Computed values

PbGe (F-43m), neutral germanium monovacancy, supercell of 32 atoms
functional: PBEsol
average nearest-neighbor outward relaxation at the defect site: -0.483 Å
displacement d_max of the most displaced host atom: 0.483 Å

W4Se5Te3 (Pm), neutral selenium monovacancy (site 1 of 5), supercell of 24 atoms
functional: rev-vdW-DF2
average nearest-neighbor outward relaxation at the defect site: -0.096 Å
displacement d_max of the most displaced host atom: 0.127 Å

Ti5SnN6 (C2/m), neutral Ti vacancy (site 3 of 3), 24-atom cell
functional: PBE
average nearest-neighbor outward relaxation at the defect site: 0.136 Å
displacement d_max of the most displaced host atom: 0.179 Å

AgAl6 (C2/m), neutral silver antisite on the aluminum site (next to 3 Ag and 9 Al), supercell of 28 atoms
functional: PBEsol
average nearest-neighbor outward relaxation at the defect site: 0.001 Å
displacement d_max of the most displaced host atom: 0.065 Å

WMoS4 (R3m), neutral tungsten monovacancy, supercell of 24 atoms
functional: PBE+D3(BJ)
average nearest-neighbor outward relaxation at the defect site: -0.009 Å
displacement d_max of the most displaced host atom: 0.062 Å

GeSi3 (P-4m2), neutral silicon monovacancy (next to 4 Si), supercell of 64 atoms
functional: PBEsol
average nearest-neighbor outward relaxation at the defect site: -0.370 Å
displacement d_max of the most displaced host atom: 0.392 Å

Ti2GaAs3 (P-6m2), neutral titanium antisite on the gallium site, supercell of 24 atoms
functional: PBEsol
average nearest-neighbor outward relaxation at the defect site: -0.074 Å
displacement d_max of the most displaced host atom: 0.141 Å

LuScSbBi (R3m), neutral bismuth monovacancy, supercell of 28 atoms
functional: PBE
average nearest-neighbor outward relaxation at the defect site: 0.006 Å
displacement d_max of the most displaced host atom: 0.044 Å

zirconium chloronitride (R-3m), neutral nitrogen monovacancy, supercell of 24 atoms
functional: PBE+D3(BJ)
average nearest-neighbor outward relaxation at the defect site: 0.024 Å
displacement d_max of the most displaced host atom: 0.107 Å

L10 NiFe, neutral nickel monovacancy, supercell of 32 atoms
functional: r2SCAN
average nearest-neighbor outward relaxation at the defect site: -0.018 Å
displacement d_max of the most displaced host atom: 0.029 Å

HfTi3N4 (R-3m), neutral titanium monovacancy (site 2 of 2), supercell of 32 atoms
functional: r2SCAN
average nearest-neighbor outward relaxation at the defect site: 0.085 Å
displacement d_max of the most displaced host atom: 0.086 Å

HfWN (P31m), neutral hafnium antisite on the tungsten site, supercell of 27 atoms
functional: LDA
average nearest-neighbor outward relaxation at the defect site: 0.055 Å
displacement d_max of the most displaced host atom: 0.065 Å